Simulation summary

free-standing (100) slab of tetragonal (P42/nmc) Hf0.5Zr0.5O2 with 8 cation layers, hkl relative to a 3.6 Å × 3.6 Å × 5.2 Å cell, alternating Hf and Zr cation planes, unpassivated by r²SCAN+rVV10 (remark: not checked against measurements; it may have no barrier to the lower form; only metastable) → effective co-ordination number of cation layer 3, counting inwards from each face and averaging the two 7.1